Calculated properties

Ba2TiSnO6 (Fm-3m) was studied in DFT-r2SCAN, where its volume equals 13.4 Å³ per atom.